DFT results

chain-C6 adsorbed on Si-terminated Mo3Si(110) (chain-C6: a chain of bare carbon atoms) was studied in rev-vdW-DF2 (remark: this method missed its lab check), where its formation energy referenced to gas-phase CH₄ and H₂ equals 10.22 eV.
wurtzite AlN alloyed with Lu at 33.3% of the cation sites ((0001) film at +3% biaxial strain, one quasi-random Al32Lu16N48 cell, single domain) was studied in r²SCAN+rVV10 (remark: this method missed its lab check), where its piezoelectric strain coefficient d33,f of a clamped thin film, normal to the film plane equals 15.86 pm/V.